Computed values

In2GaSb3 [Imm2, #44], -3% uniaxial strain along [010] | r2SCAN | energy relative to the unstrained cell 6.838 meV/atom | uniaxial stress, positive in tension -2.195 GPa
3C-aluminum nitride, -0.75% uniaxial strain along [111] | PBEsol+D3(BJ) | energy relative to the unstrained cell 0.760 meV/atom | uniaxial stress, positive in tension -3.127 GPa
ScNb3 [P2/m, #10], -3% uniaxial strain along [100], other dimensions held | PBEsol (remark: doubtful) | energy relative to the unstrained cell 8.815 meV/atom
LaCeH6 [R-3m, #166], -3.6% biaxial strain in the (11-20) plane | PET-OMat-S (machine-learned potential) | energy relative to the unstrained cell 13.43 meV/atom | mean in-plane stress, positive in tension -5.998 GPa
PtNiTe2 [P-3m1, #164], +0.75% uniaxial strain along [1-100] | PET-OMat-S (machine-learned potential) | energy relative to the unstrained cell 0.290 meV/atom | uniaxial stress, positive in tension 0.571 GPa
Sn2SiGeO8 [Pmmm, #47], +2% biaxial strain in the (001) plane, other dimensions held | PBEsol | energy relative to the unstrained cell 14.71 meV/atom | mean in-plane stress, positive in tension 11.18 GPa
CoNi3Si4 [Pm, #6], +3% biaxial strain in the (010) plane, other dimensions held | GFN1-xTB (tight binding) (remark: doubtful: it relaxed to a cell whose proportions differ from the given one's by over 8%) | energy relative to the unstrained cell 18.31 meV/atom | mean in-plane stress, positive in tension 6.737 GPa
TiSiO4 (titanium orthosilicate) [P-6m2, #187], +1% uniaxial strain along [1-100] | PET-OMAD-S (machine-learned potential) | energy relative to the unstrained cell 0.455 meV/atom | uniaxial stress, positive in tension 0.743 GPa
ordered W0.25Mo0.75S2 [Imm2, #44], -2% uniaxial strain along [001] | GFN1-xTB (tight binding) (remark: doubtful: it relaxed to a cell whose proportions differ from the given one's by over 8%) | energy relative to the unstrained cell 3.471 meV/atom | uniaxial stress, positive in tension -3.212 GPa
MnFeCo2 [Imm2], -2.4% biaxial strain in the (001) plane | PET-OMat-S (machine-learned potential) | energy relative to the unstrained cell 15.07 meV/atom | mean in-plane stress, positive in tension -9.162 GPa
CoPtPdNi [Cmmm], +1.5% uniaxial strain along [001] | EAM (force field) | energy relative to the unstrained cell 1.381 meV/atom | uniaxial stress, positive in tension 2.238 GPa
Zn6S5Te [Cm], +1% uniaxial strain along [100] | Stillinger-Weber (force field) | energy relative to the unstrained cell 0.548 meV/atom | uniaxial stress, positive in tension 0.828 GPa
ordered Ge0.375Si0.625 [Pmm2, #25], +4.5% biaxial strain in the (001) plane, other dimensions held | Tersoff (force field) | energy relative to the unstrained cell 49.03 meV/atom | mean in-plane stress, positive in tension 7.576 GPa
ε-tantalum nitride [P-62m, #189], +3% biaxial strain in the (0001) plane | PBEsol | energy relative to the unstrained cell 41.89 meV/atom | mean in-plane stress, positive in tension 19.25 GPa
HfSn3O8 [Pmmm, #47], +4.5% biaxial strain in the (010) plane, other dimensions held | PET-OMat-S (machine-learned potential) | energy relative to the unstrained cell 70.18 meV/atom | mean in-plane stress, positive in tension 17.57 GPa
Sn3PbGe4Si4 [Cm, #8], +0.5% uniaxial strain along [010] | r2SCAN | energy relative to the unstrained cell 0.193 meV/atom | uniaxial stress, positive in tension 0.548 GPa
InCuGa2O4 [P-6m2, #187], +0.8% biaxial strain in the (10-10) plane | PBEsol | energy relative to the unstrained cell 1.503 meV/atom | mean in-plane stress, positive in tension 2.775 GPa
MgAl2S4 (magnesium thioaluminate) [Fd-3m, #227], +1% biaxial strain in the (001) plane, other dimensions held | PBE | energy relative to the unstrained cell 1.982 meV/atom | mean in-plane stress, positive in tension 1.608 GPa
Ca3BN3 [P4/mmm], +0.75% uniaxial strain along [100] | PET-OMat-S (machine-learned potential) | energy relative to the unstrained cell 0.322 meV/atom | uniaxial stress, positive in tension 1.002 GPa
Fe7PtPd6 [P4/mmm, #123], +1.5% biaxial strain in the (001) plane, other dimensions held | EAM (force field) | energy relative to the unstrained cell 6.943 meV/atom | mean in-plane stress, positive in tension 5.417 GPa
Zn3S2Se [Cc, #9], -2.4% uniaxial strain along [100], other dimensions held | PET-OMat-S (machine-learned potential) | energy relative to the unstrained cell 4.439 meV/atom | uniaxial stress, positive in tension -2.839 GPa
Cs2PbO3 [Cmcm, #63], +2% biaxial strain in the (001) plane | MACE-MPA-0+D3(BJ) (machine-learned potential) | energy relative to the unstrained cell 4.322 meV/atom | mean in-plane stress, positive in tension 1.427 GPa
Ba2TiSnO6 [Fm-3m, #225], +2.25% biaxial strain in the (110) plane | PET-OMAD-S (machine-learned potential) | energy relative to the unstrained cell 13.01 meV/atom | mean in-plane stress, positive in tension 6.696 GPa
B4 magnesium oxide, -0.8% uniaxial strain along [1-100] | PBE+D3(BJ) | energy relative to the unstrained cell 0.288 meV/atom | uniaxial stress, positive in tension -0.925 GPa
rock-salt sodium fluoride, +1.5% shear strain between [001] and [110] | MACE-MPA-0 (machine-learned potential) | energy relative to the unstrained cell 0.261 meV/atom | shear stress 0.415 GPa
MoSTe [Cm], +1.5% uniaxial strain along [001] | PBE+D3(BJ) | energy relative to the unstrained cell 1.925 meV/atom | uniaxial stress, positive in tension 2.013 GPa
Mo4SSe4Te3 [P3m1], +3% biaxial strain in the (0001) plane | PBE+D3(BJ) | energy relative to the unstrained cell 21.74 meV/atom | mean in-plane stress, positive in tension 5.293 GPa
TaO2F (tantalum dioxyfluoride) [P42/mmc, #131], -1.6% biaxial strain in the (100) plane | PBEsol | energy relative to the unstrained cell 15.43 meV/atom | mean in-plane stress, positive in tension -10.19 GPa
ordered Ga0.5Al1.5O3 [R-3, #148], -1% biaxial strain in the (0001) plane | MACE-MPA-0+D3(BJ) (machine-learned potential) | energy relative to the unstrained cell 3.253 meV/atom | mean in-plane stress, positive in tension -5.665 GPa
AuAl2Bi2 [C2/c, #15], +1% uniaxial strain along [001], other dimensions held | MACE-MPA-0 (machine-learned potential) | energy relative to the unstrained cell 0.536 meV/atom | uniaxial stress, positive in tension 0.690 GPa
TiC (titanium carbide) [P63/mmc, #194], -2% biaxial strain in the (10-10) plane | PET-OMat-S (machine-learned potential) | energy relative to the unstrained cell 10.20 meV/atom | mean in-plane stress, positive in tension -6.821 GPa
BaPbTi2O6 [Imm2, #44], -0.5% biaxial strain in the (001) plane | PBE | energy relative to the unstrained cell 0.608 meV/atom | mean in-plane stress, positive in tension -1.480 GPa